According to PET-OMAD-S (machine-learned potential), W3Mo2Ge2Si8 (space group C2/m) has a ΔH_f of -0.41 eV per atom.
At the r2SCAN+SOC level, AuMg2Ba (space group Cmcm) (remark: doubtful: it includes the strain energy of another functional's geometry) shows a ΔH_f of -0.50 eV per atom.
According to DFT (r2SCAN), V5S4 (space group I4/m) has a ΔH_f of -1.06 eV per atom.
At the MACE-MPA-0 (machine-learned potential) level, ordered Cs0.5Rb0.5CdSb0.75As0.25 (space group I4mm) shows a ΔH_f of -0.40 eV per atom.
At the r2SCAN+D3(BJ) level, Sn2Se3Te (space group Pmn21) shows a ΔH_f of -0.35 eV per atom.
According to DFT (r2SCAN), SnRu5Ti4 (space group P4/mmm) has a ΔH_f of -0.71 eV per atom.
At the vdW-DF-cx level, AlGaIrCa (space group C2/m) (remark: doubtful: it includes the strain energy of another functional's geometry) shows a ΔH_f of -0.63 eV per atom.
At the DFT-PBEsol level, FeCuTi4Si4 (space group Cm) shows a ΔH_f of -0.70 eV per atom.
According to MACE-MPA-0 (machine-learned potential), pyrite-type ZnSe2 has a ΔH_f of -0.34 eV per atom.
According to DFT (LDA), AgBr3 (space group R-3m) (remark: doubtful: it includes the strain energy of another functional's geometry) has a ΔH_f of -0.42 eV per atom.
According to MS2, ordered Cd0.75Hg0.25Se0.75S0.25 (space group Amm2) has a ΔH_f of -0.47 eV per atom.
At the hybrid DFT (HSE06) level, La2Zn2SiGe (space group C2/m) shows a ΔH_f of -0.75 eV per atom.
According to DFT (r2SCAN), NiCo2Fe2 (space group I4mm) has a ΔH_f of -0.01 eV per atom.
At the PET-OMat-S (machine-learned potential) level, Zr3NbCo8 (space group R3m) shows a ΔH_f of -0.28 eV per atom.
At the DFT-PBEsol level, AuCoBaP (space group P4/nmm) shows a ΔH_f of -0.74 eV per atom.
According to SevenNet-0 (machine-learned potential), InAg5Sr (space group I-4m2) has a ΔH_f of -0.19 eV per atom.
At the DFT (r2SCAN) level, MgGeN2 (space group I-42d) shows a ΔH_f of -0.71 eV per atom.
According to DFT-PBEsol, CuCa4Se5 (space group Immm) has a ΔH_f of -1.53 eV per atom.
According to DFT (r2SCAN), ordered Ga0.2Al0.8P0.4As0.6 (space group R3m) has a ΔH_f of -0.63 eV per atom.
According to DFT-PBEsol, Rh6Mg2C (space group Fm-3m) has a ΔH_f of -0.27 eV per atom.
At the DFT (LDA) level, VZrSe4 (space group P2/m) (remark: doubtful: it includes the strain energy of another functional's geometry) shows a ΔH_f of -0.91 eV per atom.
According to DFT-PBEsol, Ti4CSb2 (space group I4/mmm) has a ΔH_f of -0.65 eV per atom.
According to BEEF-vdW, Au4CuGa2 (space group Pbam) (remark: doubtful: it includes the strain energy of another functional's geometry) has a ΔH_f of -0.07 eV per atom.
At the rev-vdW-DF2 level, Rb3RhCl6 (space group P-3m1) (remark: doubtful: it includes the strain energy of another functional's geometry) shows a ΔH_f of -1.59 eV per atom.
According to PET-OMat-S+D3(BJ) (machine-learned potential), AlCsH2 (space group Cmcm) has a ΔH_f of -0.22 eV per atom.
According to DFT (r2SCAN), La3NiSn (space group P63/mmc) has a ΔH_f of -0.50 eV per atom.
At the hybrid DFT (HSE06) level, PdFe4Ni2 (space group P-1) (remark: doubtful: it includes the strain energy of another functional's geometry) shows a ΔH_f of -0.11 eV per atom.
At the hybrid DFT (HSE06) level, Al3As2Sb (space group P6_3mc) shows a ΔH_f of -0.47 eV per atom.
According to hybrid DFT (HSE06), ordered Cs0.5K0.5MgSb0.25As0.75 (space group I4mm) has a ΔH_f of -0.73 eV per atom.
At the hybrid DFT (HSE06) level, Al5Cu2Ru2Ni (space group Cm) shows a ΔH_f of -0.42 eV per atom.
According to DFT-PBEsol, Zn2SrK2Se3S (space group Cm) has a ΔH_f of -1.18 eV per atom.
At the DFT (r2SCAN) level, MoCr3Nb2 (space group R-3m) shows a ΔH_f of 0.16 eV per atom.